Calculated properties

| crystal | space group | system | theory | remark | result |
|---|---|---|---|---|---|
| GaInZnO4 | R3m, rhombohedral | arsenic replacing gallium (AsGa), ordered structural model, uncharged defects at 1 × 10²⁶ m⁻³, orientation-averaged | r2SCAN + T-matrix and Boltzmann transport | this method missed its lab check; the real, disordered material conducts heat much less well; probably a little high, from the phonon mesh; rough, as an atom is too loosely held to be harmonic | reduction in lattice thermal conductivity at 300 K 32 %; increase in thermal resistivity at 300 K 19 m K/kW |
| low quartz (SiO2) | - | pair made of interstitial hydrogen and tin replacing silicon (H_i–Sn_Si), charge -1, C1 symmetry, atom: the defect's H, with 1 O as neighbours | r2SCAN | - | d(H···O) to the closest acceptor that O–H points towards 1.54 Å; donor–acceptor distance d(O···O) for the closest acceptor faced by O–H 2.53 Å; θ(O-H...O) to the closest acceptor in front of the O-H bond 178 deg |